{"formula": "SiO₂(101) surface (α-cristobalite) bearing 4.9 OH/nm² as single silanols", "case": "reaction O-H* + Mn(EtCp)2 → O-Mn(EtCp)* + EtCpH (first ligand exchange), 1.63 nm² slab cell", "xc": "transition-state theory on rev-vdW-DF2//r2SCAN+rVV10", "remark": "r2SCAN+rVV10 missed its lab check on barriers; a higher saddle may lie on the way; a spin crossing wasn't calculated; the products lie above the transition state", "log10 k (s⁻¹) for barrier crossing from the adsorbed state, 100 °C": -4.3, "log10 k (s⁻¹) for barrier crossing from the adsorbed state, 200 °C": -0.5, "log10 k (s⁻¹) for barrier crossing from the adsorbed state, 300 °C": 2.1, "log10 k (s⁻¹) for barrier crossing from the adsorbed state, 400 °C": 3.8}
{"formula": "(2×1)-reconstructed Si(100) carrying one H on every dimer atom", "case": "etch step (*Si)SiF3 + HF(g) + NH3(g) → *SiH + NH3(g) + SiF4(g) (HF breaking the last Si-Si back bond, with NH3 as the proton's relay; once the site has reacted with 2 HF), lateral cell area of 1.18 nm²", "xc": "transition-state theory on ωB97M-V//r2SCAN+rVV10", "remark": "r2SCAN+rVV10 missed its lab check on barriers; a higher saddle may lie on the way", "log10 of the rate constant (s⁻¹) from an intermediate at 25 °C": 2.6, "log10 of the rate constant (s⁻¹) from an intermediate at 250 °C": 7.2, "log10 of the rate constant (s⁻¹) from an intermediate at 600 °C": 9.7}
{"formula": "H-terminated Si(110) except at the reaction site", "case": "reaction GeCl2(g) → GeCl2* (addition to dangling bonds; the Ge atom bridges the two sites) at two bonded surface atoms (bare Ge and bare Ge), 1.25 nm² slab cell", "xc": "transition-state theory on HSE06-D3(BJ)//r2SCAN+rVV10 with a ωB97M-V cluster correction", "remark": "r2SCAN+rVV10 missed its lab check on barriers; a barrierless path may exist", "log10 k (s⁻¹) for barrier crossing from the adsorbed state, 1000 °C": 11.5}